Calculated properties

Calculations on gaseous ZrCl3(dmae) (name: trichloro(2-dimethylaminoethoxo)zirconium) with G0W0@ωB97X-D3(BJ)//ωB97X-D3(BJ) (remark: not checked against measurements) yield a binding energy of the occupied level numbered 13 from the HOMO, degenerate sets counted once of 15.5 eV, a binding energy of the occupied level numbered 14 from the HOMO, degenerate sets counted once of 16.2 eV, a binding energy of the occupied level numbered 15 from the HOMO, degenerate sets counted once of 16.8 eV, a binding energy of the occupied level numbered 16 from the HOMO, degenerate sets counted once of 17.6 eV, a binding energy of the occupied level numbered 17 from the HOMO, degenerate sets counted once of 20.2 eV and a binding energy of the occupied level numbered 18 from the HOMO, degenerate sets counted once of 22.0 eV.